monoclinic TaNb₃S₈ in #10, ε_biax = +1.5% in the (001) plane, all other strains zero
functional: PBEsol
N(E) within ~0.4 eV of EF: 0.557 states/eV per atom
E_strain: 5.443 meV per atom
mean biaxial stress (tension positive): 3.106 GPa

rhombohedral GdYPt₂Pb₂ in #160
functional: WC
magnetic moment: 1.2 μB per atom

InAlSb2 in P3m1
functional: r²SCAN
V/N: 32 Å^3/atom

InGa5N2As4 in Pm
functional: LDA
remark: doubtful: it includes the strain energy of another functional's geometry
heat of formation: -0.2 eV per atom

Li2TaNbO6 in C2/m
functional: LDA
remark: doubtful: it includes the strain energy of another functional's geometry
total energy with respect to the C2-ordered phase: -0.035 meV per atom

wurtzite AlSb in #186, (112̄0)-plane biaxial strain: +1%
functional: PBE
remark: doubtful
direction-averaged optical dielectric constant: 11.98
mean long-wavelength refractive index: 3.461
experimental value: unstrained AlSb (F-43m): electronic permittivity = 9.9; unstrained AlSb (zincblende, F-43m): refractive index = 3.4 (300 K)

tetragonal MnFe₃ in #123
functional: PBE
remark: doubtful: it includes the strain energy of another functional's geometry
heat of formation: 0.1 eV per atom

trigonal In₃NPAs in #156
functional: PBE
remark: doubtful: it includes the strain energy of another functional's geometry
heat of formation: 0.1 eV per atom

In4N3As in Pmm2
functional: PBEsol
remark: doubtful: the k-mesh, or the interpolation on it, may be too coarse
N(E) within ~0.2 eV of EF: 0.113 states/eV per atom

orthorhombic Pb₂Hg₃SeTe₄ in #44
functional: TPSS
computed bandgap: 0.6 eV

Sn₂GeMgO₄, two-dimensional (2D) nanosheet, uniaxial Δa/a0 = -0.8%, with a the shortest lattice vector
functional: r2SCAN+rVV10
remark: doubtful
E_vac − E_CBM: 2.1 eV

trigonal Pb₂Zn₂S₃Se in #156
functional: PET-OMat-S (machine-learned potential)
heat of formation: -0.5 eV per atom

orthorhombic PdAg₂ZnAl₄ in #38, (010)-plane biaxial strain: +1.6%
functional: WC
remark: doubtful
E_strain: 3.768 meV per atom

orthorhombic AlTaO₄ in #65, at 9 GPa
functional: PBEsol
unit-cell parameter a: 6.316 Å
b: 6.402 Å
c lattice constant: 2.961 Å
crystallographic density Dx: 7.542 g/cm³
mean nearest-neighbour distance: 1.911 Å
shortest O–neighbor distance in the first coordination shell: 1.898 Å
experimental value: AlTaO4 (alumotantite, Pbcn) at ambient pressure: density = 7.47 g/cm³

FePd2Pt in Pmmm
functional: LDA
N(E) within ~0.2 eV of EF: 1.011 states/eV per atom
average Fermi velocity: 3.086 10⁵ m/s
near-EF spin polarization: -27.81 %
largest atomic spin magnetic moment: 2.982 μB

monoclinic ScTi₄TaGa₈ in #12, -3% [001] uniaxial strain
functional: PBEsol
computed bandgap: 0.0 eV

orthorhombic ScB₃N₄ in #25
functional: PBE+D3(BJ)
heat of formation: -0.5 eV per atom

MoSTe in R3m, -2.4% biaxial strain in the (0001) plane, other dimensions held
functional: optB88-vdW
softest optical mode frequency at q = 0 (negative if unstable): 160.4 1/cm

rhombohedral PtTe in #166
functional: PW91
N(E) within ~0.2 eV of EF: 0.481 states/eV per atom
average Fermi velocity: 8.263 10⁵ m/s

monoclinic Ge₄HfSnO₈ in #10
functional: PBEsol
heat of formation: -1.8 eV per atom

ScInGa2O6 in R3
functional: PBEsol
modulus of rigidity (Hill average): 75.30 GPa
Hill Young's modulus EH: 198.4 GPa
elastic tensor component C11: 325.1 GPa
elastic tensor component C12: 165.6 GPa
elastic tensor component C13: 110.7 GPa

trigonal TiWC in #156, at 5 GPa
functional: PBEsol
softest optical mode frequency at q = 0 (negative if unstable): 190.8 1/cm

orthorhombic TiW₂ in #65, (001)-plane biaxial strain: +0.75%
functional: PBE
N(E) within ~0.2 eV of EF: 1.001 states/eV per atom
E_strain: 1.681 meV per atom
mean biaxial stress (tension positive): 2.321 GPa

HfZr2O6 in Immm
functional: PBEsol
remark: doubtful
hole effective mass (harmonic mean over directions): 0.699 mₑ